Calculations on the reaction cyclo[C(CH(CH3)2)CHCH2C(CH3)CHCH]* → cymene* + H* on Ru(10-15) (cymene: p-cymene) with harmonic transition-state theory on optB88-vdW//rev-vdW-DF2 (remark: the same calculation in rev-vdW-DF2 missed its lab check on barriers) yield a log10 of the forward rate constant in s⁻¹ (200 °C) of 8.2, a log10 of the forward rate constant in s⁻¹ (300 °C) of 9.0, a log10 of the forward rate constant in s⁻¹ (400 °C) of 9.6 and a log10 of the backward rate constant in s⁻¹ (300 °C, per site at unit coverages) of 4.0.